Simulation summary

- rhombohedral zinc chromium aluminum oxide (Zn$_{2}$CrAl$_{3}$O$_{8}$) in R-3m: HSE06 total magnetic moment per atom 0.21 μB/atom
- Ni4SiGe3 in Pm, -1.5% biaxial strain in the (010) plane: PBEsol average volume per atom 12.7 Å³/atom
- tetragonal lead zinc sulfide (PbZnS$_{2}$) in P4/mmm: MACE-MPA-0 (machine-learned potential) (remark: without LO-TO splitting) highest Γ-point phonon frequency 216 cm⁻¹
- tetragonal barium cobalt germanide (BaCo$_{2}$Ge$_{2}$) in I4/mmm: r²SCAN density of electronic states g(E) within roughly 0.2 eV on either side of the Fermi level 0.318 states/eV per atom
- rhombohedral ordered Ba$_{0.5}$Sr$_{0.5}$F in R-3m, cell parameters taken from BaCaF$_{2}$: r²SCAN calculated E$_{g}$ 0.00 eV
- L12 AgPt$_{3}$: OFR2 calculated E$_{g}$ 0.00 eV
- L12 Pt$_{3}$Ti in Pm-3m, +1% axial strain along [001] at fixed cross-section: rMS-RPBEl (remark: doubtful) density of electronic states g(E) within roughly 0.2 eV on either side of the Fermi level 0.362 states/eV per atom, Fermi velocity averaged over the Fermi surface 2.847 10⁵ m/s
- rhombohedral La-Au compound LaAu in R-3m: r²SCAN density of electronic states g(E) within roughly 0.2 eV on either side of the Fermi level 0.930 states/eV per atom, Fermi velocity averaged over the Fermi surface 4.626 10⁵ m/s, G$_{Hill}$ 11.10 GPa, aggregate Young's modulus Y (VRH) 31.35 GPa, energy per atom referenced to the Pnma structure 118.9 meV/atom, Voigt-Reuss-Hill Poisson ratio ν$_{VRH}$ 0.412